How well do first-principles methods describe Co5BSi2 (I4/mcm)?

### Lattice constant a
| source | value | notes |
|---|---|---|
| r2SCAN | 8.55 Å | calculated |
| lab | 8.62 Å | - |

### Lattice constant c
| source | value | notes |
|---|---|---|
| r2SCAN | 4.343 Å | calculated |
| lab | 4.25 Å | - |